- Eu3Be3AsP2 (P-62m, #189): r2SCAN+rVV10 shear modulus 64.6 GPa, Young's modulus 151 GPa
- Heusler ScPd2Sn (Fm-3m, #225): GGA-PBE shear modulus 34 GPa, Young's modulus 92 GPa
- KGaMo2O8 (P-3, #147): r²SCAN shear modulus 19.6 GPa, Young's modulus 43 GPa
- Cu2S (C2/c, #15): r²SCAN shear modulus 21 GPa, Young's modulus 56 GPa
- RhSiP (Pmn21): r²SCAN shear modulus 101.1 GPa, Young's modulus 254 GPa
- Ti3Ni4Al (Im-3m, #229): GGA-PBE shear modulus 40 GPa, Young's modulus 112 GPa
- Sc2MgGa2 (P4/mbm): r²SCAN shear modulus 46 GPa, Young's modulus 115 GPa
- NbCrAs (Pnma, #62): GGA-PBE shear modulus 89 GPa, Young's modulus 230 GPa
- VO (Pm-3m, #221), ISPIN = 1: GGA-PBE shear modulus 152 GPa, Young's modulus 381 GPa
- TlLuMg3S5 (Pmm2, #25): r2SCAN+rVV10 shear modulus 39 GPa, Young's modulus 97 GPa
- VOs2Be (Fm-3m, #225): r²SCAN shear modulus 130 GPa, Young's modulus 342 GPa
- ScCoInAl4 (P4/mmm): r²SCAN shear modulus 70 GPa, Young's modulus 171 GPa
- BaRh3Pb5 (P6/mmm): r²SCAN shear modulus 15 GPa, Young's modulus 41 GPa
- Co2Si2O7 (P-31m): r²SCAN shear modulus 84 GPa, Young's modulus 220 GPa
- Na2LiNbO4 (Pc, #7): r²SCAN shear modulus 20.6 GPa, Young's modulus 54 GPa
- Pd2AgSn6 (Immm, #71): r²SCAN shear modulus 16 GPa, Young's modulus 45 GPa
- BeWO4 (I41/amd): GGA-PBE shear modulus 141.6 GPa, Young's modulus 359 GPa
- Lu3InS6 (Fdd2): r²SCAN shear modulus 32 GPa, Young's modulus 81 GPa
- Na3AuSe2 (R-3c, #167): r²SCAN shear modulus 12.9 GPa, Young's modulus 33 GPa
- Nd2MgSiO6 (Fm-3m, #225), ISPIN = 1: GGA-PBE shear modulus 118 GPa, Young's modulus 291 GPa
- NaScSe2 (R-3m, #166): r2SCAN+rVV10 shear modulus 33 GPa, Young's modulus 82 GPa
- HfPtGa (P6_3/mmc, #194), ISPIN = 1: r²SCAN shear modulus 58 GPa, Young's modulus 156 GPa
- PbAs2O6 (P-31m, #162): r²SCAN shear modulus 62 GPa, Young's modulus 160 GPa
- Zr2BS (P6_3/mmc, #194), ISPIN = 1: r²SCAN shear modulus 107 GPa, Young's modulus 259 GPa